Calculated properties

At the r²SCAN on HSE06 geometries level, Zn replacing Al adjacent to Y replacing Al (Zn_{Al}–Y_{Al}) in 2H-aluminum nitride (charge 0, spin 1/2, about Cs symmetry, nucleus: Al with 4 N at 1.85 to 1.91 Å, 3.38 Å from the atom with the most spin, mean of 2 alike) (remark: the sign means little, as η is near 1) shows a ²⁷Al quadrupolar coupling constant of 3.17 MHz.